First-principles data

## ordered Hf$_{0.5}$Zr$_{0.5}$O$_2$ (Pc), La–C defect pair (LaHf–CO), polar orthorhombic phase, Hf and Zr in alternate (001) planes, charge +1, on the O site with 2 Hf at 2.12 to 2.24 Å and 2 Zr at 2.15 to 2.26 Å
r2SCAN results
remark: such values missed their lab check, which had only other elements
Zr 3d initial-state CLS (binding-energy scale, perfect-crystal reference) of one atom at a distance of 2.7 Å from the defect centre: -0.52 eV
Hf 4f initial-state CLS (binding-energy scale, perfect-crystal reference) of one atom at a distance of 2.7 Å from the defect centre: 0.26 eV
Zr 3d initial-state CLS (binding-energy scale, perfect-crystal reference) of one atom at a distance of 2.8 Å from the defect centre: -0.23 eV
Zr 3d initial-state CLS (binding-energy scale, perfect-crystal reference) of one atom at a distance of 4.9 Å from the defect centre: 0.57 eV